DFT results

calcium fluoride (Fm-3m), Rh replacing Ca (RhCa) by DD-RSH-CAM => distance from the Rh atom to its nearest neighbour, F (charge -4) 2.49 Å, displacement of the Rh atom from the lattice site (charge -4) 1.11 Å, distance from the Rh atom to its nearest neighbour, Ca (charge -5) 2.62 Å, displacement of the Rh atom from the lattice site (charge -5) 1.22 Å